Computed values

compound, symmetry, case, theory, remark, formation energy per atom [eV/atom], experiment
tetragonal InAgSe2, "P-42_1m, #113", -, PET-OMat-S+D3(BJ) (machine-learned potential), -, -0.3, "InAgSe2 (I-42d): formation enthalpy = -241.8 kJ/mol, or -0.6265 eV/atom"
monoclinic Pb2Sn2HgS5, "Cm, #8", Cm atomic arrangement with 62% mixed pairs, SevenNet-0 (machine-learned potential), -, -0.4, -
orthorhombic WNiAl, "Cmmm, #65", -, rSCAN, doubtful: it includes the strain energy of another functional's geometry, -0.2, -
orthorhombic HfZr2PtAu2Al3, "Amm2, #38", -, PBEsol, -, -0.8, -